Simulation summary

formula	symmetry	case	functional	theoretical E_g (G0W0) [eV]
NaLuTe2	R-3m	-	G₀W₀@r2SCAN	2.48
orthorhombic Ga2AlSe2S2	Pnnm	-	G₀W₀@r2SCAN	2.95
trigonal barium strontium magnesium nitride BaSr2Mg6N6	P-31m	-	G₀W₀@r2SCAN	3.04
monoclinic CaHg3Cd3O6(OH)Cl	C2/m	-	G₀W₀@r2SCAN	2.49
Ga3Al2O6(AsO4)	R-3	-	G₀W₀@r2SCAN	4.81
monoclinic barium bismuth oxide Ba2Bi2O5	P21/c	-	G₀W₀@r2SCAN	3.21
trigonal BaSiTeO6	P312	-	G₀W₀@r2SCAN	6.42
monoclinic Sr2BiSbO6	P21/c	-	G₀W₀@r2SCAN	3.68
LiLa3SiS7	P63	against: water	G₀W₀@r2SCAN	3.23
monoclinic niobium vanadium oxide Nb5V7O30	P2	-	G₀W₀@r2SCAN	3.13
tetragonal Cs2LiSiSe	P-42m	-	G₀W₀@r2SCAN	2.55
InGa5O8F2	C2/m	atoms: as cut	G₀W₀@r2SCAN	4.43